Within PBEsol on HSE06 geometries, the Au-Sb pair (AuSi–SbSi) in c-silicon (charge 0, spin 1, about C3v symmetry, nucleus: Si with 4 Si at 2.35 to 2.37 Å, 3.83 Å from the atom with the most spin, mean of 6 alike) (remark: the ground state is unsure; the isotropic part lacks core polarization) is found to have an isotropic HFCC of ²⁹Si of -6.99 MHz and a ²⁹Si dipolar hyperfine coupling T (A∥ = a_iso + 2T) of -1.87 MHz. Within PBEsol on HSE06 geometries, the F-Ga pair (FC–GaSi) in 4H-silicon carbide (4H polytype, charge +1, spin 1/2, on the hexagonal site of Si and the quasi-cubic site of C, about C1 symmetry, nucleus: Si with 4 C at 1.87 to 1.90 Å, 2.92 Å from the atom with the most spin) (remark: this charge is never the stable one; rough, as it's sensitive to the k-mesh; the isotropic part lacks core polarization) is found to have an isotropic HFCC of ²⁹Si of -38.6 MHz and a ²⁹Si dipolar hyperfine coupling T (A∥ = a_iso + 2T) of -1.42 MHz. Within r2SCAN on HSE06 geometries, Se replacing N (SeN) in β-silicon nitride in P63/m (charge -2, spin 1/2, on the N site with 3 Si at a mean 1.74 Å, about C1 symmetry, nucleus: Si with 3 N at 1.79 to 1.86 Å, 1 Se at 2.36 Å and 1 Si at 2.45 Å, 2.99 Å from the atom with the most spin) (remark: this charge is never the stable one; the isotropic part lacks core polarization) is found to have an isotropic HFCC of ²⁹Si of -122 MHz and a ²⁹Si dipolar hyperfine coupling T (A∥ = a_iso + 2T) of -11.2 MHz. Within PBEsol on HSE06 geometries, B on Si's site next to interstitial Na in α-quartz SiO2 in P3221 (charge +1, spin 1/2, about C1 symmetry, nucleus: Si with 4 O at 1.61 to 1.62 Å, 3.82 Å from the atom with the most spin) (remark: not fully relaxed; the isotropic part lacks core polarization) is found to have an isotropic HFCC of ²⁹Si of 4.87 MHz and a ²⁹Si dipolar hyperfine coupling T (A∥ = a_iso + 2T) of -0.55 MHz. Within r2SCAN on HSE06 geometries, F on O's site next to La on Zr's site in ZrSiO4 in I41/amd (charge -1, spin 1/2, about Cs symmetry, nucleus: Si with 4 O at 1.61 to 1.63 Å, 3.66 Å from the atom with the most spin, mean of 2 alike) (remark: this charge is never the stable one; the isotropic part lacks core polarization) is found to have an isotropic HFCC of ²⁹Si of -1.26 MHz and a ²⁹Si dipolar hyperfine coupling T (A∥ = a_iso + 2T) of -0.69 MHz. Within DD-PBE0 on HSE06 geometries, Mn on Si's site in zinc-blende SiGe in F-43m (an ordered alloy, charge -1, spin 2, about Cs symmetry, nucleus: Si with 4 Ge at 2.37 to 2.41 Å, 3.95 Å from the atom with the most spin, mean of 3 alike) (remark: may be spin-contaminated; the isotropic part lacks core polarization) is found to have an isotropic HFCC of ²⁹Si of -6.66 MHz and a ²⁹Si dipolar hyperfine coupling T (A∥ = a_iso + 2T) of -0.57 MHz.